## ordered Ba0.8Ca0.2Se in R-3m
DFT-PBEsol results
hole mass (harmonic mean over directions): 0.530 m_e
shear modulus (Hill average): 23.71 GPa
Young's modulus (Hill average): 59.88 GPa
elastic constant C11: 70.19 GPa
elastic constant C12: 23.83 GPa